Simulation summary

Formula	Space group	Case	Theory	Calculated band gap [eV]
Si<sub>2</sub>CN<sub>4</sub>	Aea2	-0.5% biaxial strain in the (001) plane	SCAN0	6.89
ordered SbIn<sub>0.5</sub>Ga<sub>0.5</sub>S<sub>3</sub>	R3	-	revTPSS	1.07
PCl3	P-1	-	HSE06+D3(BJ)	4.57
Ti<sub>7</sub>Ge	Pm-3	-	GGA-PBEsol	0.00
AlBP2	P3m1	at 1.5 GPa	HSE	1.20
MgIn<sub>2</sub>SiO<sub>6</sub>	R3	-	rVV10	2.35
Hf<sub>3</sub>V<sub>2</sub>CN<sub>4</sub>	P3m1	-	HLE17	0.00
ordered SrRu<sub>2</sub>GeAs<sub>0.5</sub>P<sub>0.5</sub>	Amm2	+2% biaxial strain in the (100) plane, other dimensions held	MGGAC	0.00